DFT results

| formula | case | method | remark | result |
|---|---|---|---|---|
| OH-terminated amorphous SiO2 (4.1 OH nm⁻²) | MoO2Cl2 adsorbed on a full inhibitor layer of methanesulfonic acid (bound by MeSO3H + OH* → CH3SO3* + H2O; 3.4 per nm²), 1.45 nm² supercell, gas pressure 10 Pa | transition-state theory on ωB97M-V//r2SCAN+rVV10 | not checked against measurements; one patch of a glass that a learned potential made; the slab has a lower form; with estimated vibrations | log₁₀ of the equilibrium fractional surface coverage of the undissociated molecule at 400 °C, reactions excluded -8.3 |
| amorphous Si3N4 with 4.3 NH2 and 4.3 NH per nm² | Mo(CO)6 adsorbed on a full inhibitor layer of methanesulfonic acid (bound by MeSO3H + NH2* → CH3SO3* + NH3; 3.4 per nm²), 1.16 nm² cell, gas at 10 Pa | transition-state theory on rev-vdW-DF2//r2SCAN+rVV10 | not checked against measurements; one patch of a glass that a learned potential made; the slab has a lower form; with estimated vibrations | log₁₀ of the equilibrium fractional surface coverage of the undissociated molecule at 250 °C, reactions excluded -8.3 |
| bare W(110) | CF3C2H4SH adsorbed, 1.13 nm² cell, gas at 10 Pa | transition-state theory on r2SCAN+rVV10 | - | log₁₀ of the equilibrium fractional surface coverage of the undissociated molecule at 250 °C, reactions excluded 0.0 |
| OH-terminated amorphous Al2O3 (7.2 OH nm⁻²) | MoO2Cl2 adsorbed on a full inhibitor layer of pivalic acid (bound by tBuCOOH + OH* → C5H9O2* + H2O; 3.6 per nm²), less one molecule per cell,, 1.11 nm² supercell, gas pressure 10 Pa | transition-state theory on HSE06-D3(BJ)//r2SCAN+rVV10 | not checked against measurements; one patch of a glass that a learned potential made; the slab has a lower form; with estimated vibrations | log₁₀ of the equilibrium fractional surface coverage of the undissociated molecule at 400 °C, reactions excluded -5.0 |
| TiN(111) with a full monolayer of O at the next-layer N lattice sites and 1/3 ML H bonded to O | bis(dimethylamino)dimethylsilane adsorbed, 0.93 nm² supercell, gas pressure 10 Pa | transition-state theory on rev-vdW-DF2//r2SCAN+rVV10 | not checked against measurements | log₁₀ of the equilibrium fractional surface coverage of the undissociated molecule at 250 °C, reactions excluded -4.7 |